Simulation summary

Within r2SCAN+rVV10 with HSE06 band edges, SrO (100) with a TmTl (110) overlayer, fit 2 (remark: this method failed a lab check: a barrier's change between two metals on one substrate; 4f levels left out) is found to have an electron barrier height of 0.353 eV and a hole barrier height of 4.42 eV.

Within r2SCAN+rVV10 with HSE06 band edges, 1L-MoTe2 supported on RhTe2 (remark: this method failed a lab check: a barrier's change between two contacts, against spectra) is found to have an electron barrier height of 0.832 eV and a hole barrier height of 0.544 eV.

Within r2SCAN+rVV10 with HSE06 band edges, GaS (0001) with a Ta2AlC (0001) overlayer (remark: this method failed a lab check: a barrier's change between two metals on one substrate) is found to have an electron barrier height of 1.56 eV and a hole barrier height of 0.720 eV.

rhombohedral Al2O3 (0001) with a monoclinic MoO2 (010) overlayer was studied in r2SCAN+rVV10 with HSE06 band edges (remark: this method failed a lab check: a barrier's change between two metals on one substrate), where its electron barrier height equals 6.60 eV and its hole barrier height equals 1.59 eV.

Within r2SCAN+rVV10 with HSE06 band edges, SrO (100) with a CoSi2 (110) overlayer, fit 2 (remark: this method failed a lab check: a barrier's change between two metals on one substrate) is found to have an electron barrier height of 2.54 eV and a hole barrier height of 2.23 eV.

Within r2SCAN+rVV10 with HSE06 band edges, Fm-3m Pt(100) on P-3m1 CaI2(0001), fit 2 (remark: this method failed a lab check: a barrier's change between two metals on one substrate) is found to have an electron barrier height of 2.42 eV and a hole barrier height of 1.86 eV.

Within r2SCAN+rVV10 with HSE06 band edges, AlGaN2 (010) [wurtzite (10-10)] with a Zr3AlN (001) overlayer (remark: this method failed a lab check: a barrier's change between two metals on one substrate) is found to have an electron barrier height of 1.81 eV and a hole barrier height of 2.58 eV.

Within r2SCAN+rVV10 with HSE06 band edges, AlN (0001)A with a CuMnAs (110) overlayer (remark: this method failed a lab check: a barrier's change between two metals on one substrate) is found to have an electron barrier height of 2.07 eV and a hole barrier height of 3.57 eV.

NaI (100) with a Ti (10-10) overlayer was studied in r2SCAN+rVV10 with HSE06 band edges (remark: this method failed a lab check: a barrier's change between two metals on one substrate), where its electron barrier height equals 1.10 eV and its hole barrier height equals 3.37 eV.

Within r2SCAN+rVV10 with HSE06 band edges, SrO (100) with a Ru (10-10) overlayer, fit 2 (remark: this method failed a lab check: a barrier's change between two metals on one substrate) is found to have an electron barrier height of 1.92 eV and a hole barrier height of 2.85 eV.

cubic C (110) with a Co2Si (100) overlayer, fit 2 was studied in r2SCAN+rVV10 with HSE06 band edges (remark: this method failed a lab check: a barrier's change between two metals on one substrate), where its electron barrier height equals 4.17 eV and its hole barrier height equals 1.14 eV.

MgS (100) with a Pt (100) overlayer was studied in r2SCAN+rVV10 with HSE06 band edges (remark: this method failed a lab check: a barrier's change between two metals on one substrate), where its electron barrier height equals 1.41 eV and its hole barrier height equals 2.43 eV.

Within r2SCAN+rVV10 with HSE06 band edges, SnO2 (110) with a TaTe4 (100) overlayer (remark: this method failed a lab check: a barrier's change between two metals on one substrate) is found to have an electron barrier height of -0.333 eV and a hole barrier height of 3.19 eV.

the 4H-SiC–P2Ti2O9 interface was studied in r2SCAN with hybrid band edges (remark: a learned potential made the glass; this method failed a lab check: barrier for electrons), where its conduction band offset (CBO, the insulator minus the semiconductor) equals 0.989 eV.

Within r2SCAN+rVV10 with HSE06 band edges, NaTmS2 (10-14) with a Gd2BiO2 (001) overlayer (remark: this method failed a lab check: a barrier's change between two metals on one substrate; 4f levels left out) is found to have an electron barrier height of 0.219 eV and a hole barrier height of 2.95 eV.

Within r2SCAN+rVV10 with HSE06 band edges, NaF (100) with a ZrN (100) overlayer (remark: this method failed a lab check: a barrier's change between two metals on one substrate) is found to have an electron barrier height of 0.543 eV and a hole barrier height of 8.29 eV.

NaF (100) with a TiAlN2 (001) [rock salt (100)] overlayer was studied in r2SCAN+rVV10 with HSE06 band edges (remark: this method failed a lab check: a barrier's change between two metals on one substrate), where its electron barrier height equals 1.18 eV and its hole barrier height equals 7.66 eV.

Zr-terminated CaZrO3 (010) covered by Ir (001) was studied in r2SCAN+rVV10 with HSE06 band edges, where its electron barrier height equals 2.79 eV.

P2O5 (100) with a Cu2GeTe3 (010) overlayer was studied in r2SCAN+rVV10 with HSE06 band edges (remark: this method failed a lab check: a barrier's change between two metals on one substrate), where its electron barrier height equals 1.40 eV and its hole barrier height equals 6.21 eV.

CaF2 (110) covered by Ir (111) was studied in r2SCAN+rVV10 with HSE06 band edges, where its electron barrier height equals 5.25 eV.

ZnSb2O6 (100) with a TiRu (100) overlayer was studied in r2SCAN+rVV10 with HSE06 band edges (remark: this method failed a lab check: a barrier's change between two metals on one substrate), where its electron barrier height equals -0.748 eV and its hole barrier height equals 3.56 eV.

Ti-terminated CaTiO3 (010) covered by W (110) was studied in r2SCAN+rVV10 with HSE06 band edges, where its electron barrier height equals 0.306 eV.

Within r2SCAN+rVV10 with HSE06 band edges, ThO2 (110) covered by Ce (001) is found to have an electron barrier height of 1.60 eV.

Within r2SCAN+rVV10 with HSE06 band edges, BaSnO3 (100) with a WC (10-10) overlayer (remark: this method failed a lab check: a barrier's change between two metals on one substrate) is found to have an electron barrier height of -0.254 eV and a hole barrier height of 2.84 eV.